Task: estimate the r2SCAN+rVV10 result for the (100) facet of Gd-Pt compound GdPt [Pnma].
Answer: specific surface energy 1.5 J/m^2

Q: What does r²SCAN give for the (21-31) facet of lithium molybdenum oxide (Li2MoO4) [R-3]?
A: The specific surface energy is 0.5 J/m^2.

Q: What does r²SCAN give for Ag8Ga7SbSe8S8(010) surface [P1]?
A: The specific surface energy is 0.3 J/m^2.

Q: What does r²SCAN give for the (102) surface of T′-La2PdO4 [I4/mmm]?
A: The specific surface energy is 1.1 J/m^2.

Task: estimate the r²SCAN result for γ-CuMoO4(01-2) surface.
Answer: specific surface energy 0.4 J/m^2

Q: What does r²SCAN give for the (001) facet of Zr-Ta-Os compound ZrTaOs [P4/nmm]?
A: The specific surface energy is 1.9 J/m^2.

Task: estimate the r²SCAN result for the (105) facet of silver zinc indium sulfide (AgZn2InS4) [I-4].
Answer: specific surface energy 0.6 J/m^2

Q: What does r2SCAN+rVV10 give for the (221) surface of Cu2ZnSiTeSe3 [Cm]?
A: The specific surface energy is 0.6 J/m^2.

Q: What does r²SCAN give for the (31-2) surface of Ag3AuCd [Cm]?
A: The specific surface energy is 0.9 J/m^2.

Task: estimate the r²SCAN result for the (100) facet of La-Au-Ga compound LaAu2Ga2 [P4/nmm].
Answer: specific surface energy 1.1 J/m^2

Task: estimate the r²SCAN result for the (10-1) facet of manganese iron silicide (MnFeSi2) [P21].
Answer: specific surface energy 1.8 J/m^2

Q: What does GGA-PBEsol give for the (111) facet of lithium titanium cobalt germanide (LiTiCoGe) [F-43m] (no spin) (remark: may be polar)?
A: The specific surface energy is 1.9 J/m^2.

Q: What does r2SCAN+D4 give for the (001) facet of niobium telluride (Nb2Te) [C2/m]?
A: The specific surface energy is 0.2 J/m^2.

Q: What does r²SCAN give for the (112) facet of potassium magnesium tin sulfide (K2MgSnS4) [I-4]?
A: The specific surface energy is 0.4 J/m^2.

Task: estimate the r2SCAN+rVV10 result for the (102) facet of Zr-Co-Ga compound ZrCoGa5 [P4/mmm] (no spin).
Answer: specific surface energy 1.4 J/m^2

Task: estimate the r²SCAN result for Zn8GaSi7Sb16(112) surface [I-4].
Answer: specific surface energy 0.7 J/m^2

Task: estimate the r2SCAN+rVV10 result for Nb4PTe4(010) surface [Pbam].
Answer: specific surface energy 0.2 J/m^2

Q: What does r²SCAN give for the (10-10) facet of zirconium oxide (Zr4O) [R-3]?
A: The specific surface energy is 1.9 J/m^2.

Task: estimate the r²SCAN result for Mg3AuAl4(HPO4)4(PO4)4·8H2O(1-11) surface [P1] (remark: perhaps lowered by a distortion).
Answer: specific surface energy 0.6 J/m^2

Task: estimate the r²SCAN result for LiBa4CuO4(CO3)2(103) surface [I-42m].
Answer: specific surface energy 0.6 J/m^2

Task: estimate the r2SCAN+rVV10 result for Cs3P2I9(01-12) surface [P-3m1].
Answer: specific surface energy 0.2 J/m^2

Task: estimate the r²SCAN result for the (10-11) facet of hafnium aluminum carbide (Hf5Al3C) [P63/mcm].
Answer: specific surface energy 2.1 J/m^2

Q: What does r²SCAN give for Ta2GaC MAX phase(0001) surface [P63/mmc]?
A: The specific surface energy is 2.5 J/m^2.

Task: estimate the r2SCAN+rVV10 result for the (010) facet of indium selenide (InSe3) [P1].
Answer: specific surface energy 0.2 J/m^2